Simulation summary

r²SCAN+rVV10 predicts that single Mg atom on freestanding pristine monolayer 1H-WSe2 (in its adsorbed configuration) has a Bader charge of Mg of 0.43 e, a Hirshfeld moment of Mg of 0.00 μB, a net spin moment of 0 μB and a shortest Mg-Se distance of 3.15 Å.

DFT-r2SCAN gives magnesium replacing zinc complexed with magnesium replacing zinc in wurtzite zinc(II) oxide in P6_3mc (charge 0, atom: Mg with 4 O at 1.96 Å, part of the defect) a Bader charge of Mg (ground state) of 1.66 e.